neutral loss of NC4H8 on electron ionization of gaseous InCl2(NC4H8) (products: InCl2⁺ + NC4H8 + 2 e⁻), ligand: pyrrolidino; r2SCAN-D4//ωB97X-D3(BJ) (remark: not checked against measurements); thermochemical reaction threshold ΔE(0 K): 10.26 eV
gas-phase dissociative electron attachment e⁻ + TeH(OMe) → TeH + OCH3⁻; ωB97M-V//ωB97X-D3(BJ) (remark: not checked against measurements); thermochemical reaction threshold ΔE(0 K): 0.46 eV
gas-phase EI fragmentation pathway InCl2(NSi2H6) + e⁻ → InCl(NSi2H6) + Cl⁺ + 2e⁻; r2SCAN-D4//ωB97X-D3(BJ) (remark: not checked against measurements); thermochemical reaction threshold ΔE(0 K): 16.74 eV
the gas-phase dissociative electron attachment e⁻ + W(CO)(NO) → W(CO) + NO⁻; PBE0-D3(BJ)//ωB97X-D3(BJ) (remark: not checked against measurements; a ground state's spin is unsure); thermochemical reaction threshold ΔE(0 K): 3.28 eV
gas-phase ion-pair formation e⁻ + BMe(OMe)2 → BMe(OMe)⁺ + OCH3⁻ + e⁻; B2GP-PLYP-D3(BJ)//ωB97X-D3(BJ) (remark: not checked against measurements); thermochemical reaction threshold ΔE(0 K): 9.84 eV
dissociative electron attachment to gas-phase TiF3 yielding F⁻ and TiF2; PBE0-D3(BJ)//ωB97X-D3(BJ) (remark: not checked against measurements); thermochemical reaction threshold ΔE(0 K): 2.99 eV
process e⁻ + Sn(NCO)4 → Sn(NCO)3 + NCO⁻ (dissociative attachment, gas phase); PBE0-D3(BJ)//ωB97X-D3(BJ) (remark: not checked against measurements); thermochemical reaction threshold ΔE(0 K): 0.06 eV
the gas-phase dissociative electron attachment e⁻ + PH(iPr) → PH⁻ + iPr; PBE0-D3(BJ)//ωB97X-D3(BJ) (remark: not checked against measurements); thermochemical reaction threshold ΔE(0 K): 1.64 eV
gas-phase dissociative ionization e⁻ + IrMe(CO)2 → IrMe(CO) + CO⁺ + 2 e⁻; B2GP-PLYP-D3(BJ)//ωB97X-D3(BJ) (remark: not checked against measurements); thermochemical reaction threshold ΔE(0 K): 16.09 eV
gas-phase ion-pair formation e⁻ + SiH3(iPr) → SiH2(iPr)⁺ + H⁻ + e⁻; ωB97M-V//ωB97X-D3(BJ) (remark: not checked against measurements); thermochemical reaction threshold ΔE(0 K): 10.01 eV
Br-loss channel forming MoOBr⁻ in DEA to gaseous MoOBr2; PBE0-D3(BJ)//ωB97X-D3(BJ) (remark: not checked against measurements; a ground state's spin is unsure); thermochemical reaction threshold ΔE(0 K): 2.47 eV
H-loss channel forming AsH(OH)⁻ in DEA to gaseous AsH2(OH); ωB97M-V//ωB97X-D3(BJ) (remark: not checked against measurements); thermochemical reaction threshold ΔE(0 K): 1.97 eV
the gas-phase ion-pair formation e⁻ + GaMe2(acac) → GaMe2⁺ + acac⁻ + e⁻, acac: acetylacetonato; PBE0-D3(BJ)//ωB97X-D3(BJ) (remark: not checked against measurements); thermochemical reaction threshold ΔE(0 K): 7.80 eV
the gas-phase dissociative ionization e⁻ + SbMe → Sb + CH3⁺ + 2 e⁻; B2GP-PLYP-D3(BJ)//ωB97X-D3(BJ) (remark: not checked against measurements); thermochemical reaction threshold ΔE(0 K): 11.80 eV
gas-phase ion-pair formation e⁻ + Ir(Me-amd)(C2H4)2 → Ir(Me-amd)(C2H4)⁻ + C2H4⁺ + e⁻, Me-amd: N,N'-dimethylacetamidinato; B2GP-PLYP-D3(BJ)//ωB97X-D3(BJ) (remark: not checked against measurements); thermochemical reaction threshold ΔE(0 K): 11.69 eV
gas-phase ion-pair formation e⁻ + TaCl4(dmp) → TaCl3(dmp)⁺ + Cl⁻ + e⁻, dmp: 3-dimethylaminopropyl; B2GP-PLYP-D3(BJ)//ωB97X-D3(BJ) (remark: not checked against measurements); thermochemical reaction threshold ΔE(0 K): 6.34 eV
the gas-phase dissociative ionization e⁻ + As(SiMe3)Cl2 → As(SiMe3)Cl⁺ (rearranged) + Cl + 2 e⁻; PBE0-D3(BJ)//ωB97X-D3(BJ) (remark: not checked against measurements); thermochemical reaction threshold ΔE(0 K): 11.07 eV
gas-phase dissociative ionization e⁻ + SiH3(CH2SiMe3) → SiH3⁺ + CH2SiMe3 + 2 e⁻; PBE0-D3(BJ)//ωB97X-D3(BJ) (remark: not checked against measurements); thermochemical reaction threshold ΔE(0 K): 11.85 eV
the gas-phase dissociative ionization e⁻ + GeH3(NHMe) → GeH3⁺ + NHMe + 2 e⁻; B2GP-PLYP-D3(BJ)//ωB97X-D3(BJ) (remark: not checked against measurements); thermochemical reaction threshold ΔE(0 K): 11.19 eV
the gas-phase dissociative electron attachment e⁻ + GaCl(OH) → GaCl + OH⁻; r2SCAN-D4//ωB97X-D3(BJ) (remark: not checked against measurements); thermochemical reaction threshold ΔE(0 K): 0.57 eV
gas-phase ion-pair formation e⁻ + AlMe2(NiPr2) → AlMe(NiPr2)⁺ + CH3⁻ + e⁻; PBE0-D3(BJ)//ωB97X-D3(BJ) (remark: not checked against measurements); thermochemical reaction threshold ΔE(0 K): 8.98 eV
process e⁻ + Ti(SiH3)4 → Ti(SiH3)3 + SiH3⁻ (dissociative attachment, gas phase); r2SCAN-D4//ωB97X-D3(BJ) (remark: not checked against measurements); thermochemical reaction threshold ΔE(0 K): 0.50 eV
the gas-phase ion-pair formation e⁻ + SiF2(NEt2) → SiF(NEt2)⁺ + F⁻ + e⁻; r2SCAN-D4//ωB97X-D3(BJ) (remark: not checked against measurements); thermochemical reaction threshold ΔE(0 K): 9.83 eV
the gas-phase dissociative electron attachment e⁻ + HfCpMe → HfCp⁻ + CH3; ωB97M-V//ωB97X-D3(BJ) (remark: not checked against measurements; unsure, as CCSD(T) disagrees; spin-contaminated); thermochemical reaction threshold ΔE(0 K): 2.91 eV
the gas-phase dissociative electron attachment e⁻ + AlMe2(NEt2) → AlMe2 + NEt2⁻; ωB97M-V//ωB97X-D3(BJ) (remark: not checked against measurements); thermochemical reaction threshold ΔE(0 K): 3.44 eV
gas-phase EI fragmentation pathway RuOF3 + e⁻ → RuF3 + O⁺ + 2e⁻; PBE0-D3(BJ)//ωB97X-D3(BJ) (remark: not checked against measurements); thermochemical reaction threshold ΔE(0 K): 17.65 eV
gas-phase dissociative electron attachment e⁻ + GeMe2 → GeMe + CH3⁻; B2GP-PLYP-D3(BJ)//ωB97X-D3(BJ) (remark: not checked against measurements; a structure keeps a stray imaginary mode); thermochemical reaction threshold ΔE(0 K): 2.73 eV
gas-phase dissociative electron attachment e⁻ + MoCpCl(CO) → MoCl(CO) + Cp⁻; B2GP-PLYP-D3(BJ)//ωB97X-D3(BJ) (remark: not checked against measurements); thermochemical reaction threshold ΔE(0 K): 2.27 eV
gas-phase dissociative ionization e⁻ + Ti(NH2)3(NMe2) → Ti(NH2)3 + NMe2⁺ + 2 e⁻; r2SCAN-D4//ωB97X-D3(BJ) (remark: not checked against measurements; a ground state's spin is unsure; the ion is taken intact, though it has a lower isomer); thermochemical reaction threshold ΔE(0 K): 11.80 eV
the gas-phase dissociative ionization e⁻ + CH2FCHF2 → CH2FCF2 + H⁺ + 2 e⁻, parent molecule: 1,1,2-trifluoroethane; B2GP-PLYP-D3(BJ)//ωB97X-D3(BJ) (remark: this method's mean absolute error is over its lab check's limit); thermochemical reaction threshold ΔE(0 K): 17.79 eV
the gas-phase dissociative electron attachment e⁻ + AlH(nPr) → Al(nPr) + H⁻; ωB97M-V//ωB97X-D3(BJ) (remark: not checked against measurements); thermochemical reaction threshold ΔE(0 K): 1.14 eV
dissociative electron attachment to gas-phase TiF2Cl2 yielding F⁻ and TiFCl2; B2GP-PLYP-D3(BJ)//ωB97X-D3(BJ) (remark: not checked against measurements); thermochemical reaction threshold ΔE(0 K): 2.20 eV